Computed values

trigonal lithium hexafluoroplumbate (P-31m)
functional: DFT-LDA
elastic constant C13: 57.50 GPa
elastic constant C33: 113.8 GPa
elastic constant C44: 52.38 GPa
Poisson's ratio (Hill average): 0.282
longitudinal speed of sound in a polycrystal: 4.584 km/s
transverse speed of sound in a polycrystal: 2.526 km/s

tetragonal GdIr2Ga2 (I4/mmm)
functional: HSE
elastic constant C13: 100.4 GPa
elastic constant C33: 221.5 GPa
elastic constant C44: 54.80 GPa
largest spin moment on one atom: 7.147 μB
Poisson's ratio (Hill average): 0.303
longitudinal speed of sound in a polycrystal: 4.268 km/s

rhombohedral MgTi2C (R3m)
functional: GGA-PBEsol
elastic constant C13: 33.17 GPa
elastic constant C33: 181.4 GPa
elastic constant C44: 10.25 GPa
Drude plasma energy (mean over directions): 3.413 eV
Drude plasma energy (in the basal plane): 3.815 eV
Drude plasma energy (along c): 2.416 eV

WCu2In (P4/mmm)
functional: GGA-PBEsol
elastic constant C13: 143.5 GPa
elastic constant C33: 165.4 GPa
elastic constant C44: 94.72 GPa
Drude plasma energy (mean over directions): 5.395 eV
Drude plasma energy (in the basal plane): 5.590 eV
Drude plasma energy (along c): 4.982 eV

rhombohedral LaCl2I (R-3m)
functional: rVV10
elastic constant C13: 13.83 GPa
elastic constant C33: 29.63 GPa
elastic constant C44: 10.82 GPa
Poisson's ratio (Hill average): 0.392

rhombohedral Rb5CuSb2 (R-3m)
functional: GGA-PBEsol
elastic constant C13: 3.92 GPa
elastic constant C33: 39.96 GPa
elastic constant C44: 2.17 GPa
Poisson's ratio (Hill average): 0.345

tetragonal ScPd2Sb (I4/mmm)
functional: GGA-PBEsol
elastic constant C13: 130.1 GPa
elastic constant C33: 156.3 GPa
elastic constant C44: 50.37 GPa
Drude plasma energy (along c): 1.780 eV
resistivity times mean free path, ρλ (mean over directions): 64.26 10⁻¹⁶ Ω m²
resistivity times mean free path, ρλ (in the basal plane): 59.74 10⁻¹⁶ Ω m²

rhombohedral Ti3In2 (R-3m)
functional: GGA-PBEsol
elastic constant C13: 56.62 GPa
elastic constant C33: 186.3 GPa
elastic constant C44: 60.70 GPa
largest spin moment on one atom: 0.638 μB
Poisson's ratio (Hill average): 0.344
longitudinal speed of sound in a polycrystal: 4.854 km/s